r²SCAN+SOC run on Y3Ag4Al2 (C2/m) finished: energy of formation = -0.4 eV per atom
r²SCAN-L run on Ti2PtSe6 (C2/m) (remark: doubtful: it includes the strain energy of another functional's geometry) finished: energy of formation = -0.9 eV per atom
DFT (PBEsol) run on CoMn3 (P4/nmm) (remark: doubtful) finished: energy of formation = 0.0 eV per atom
r2SCAN meta-GGA run on KPtH3 (P6_3/mmc) finished: energy of formation = -0.3 eV per atom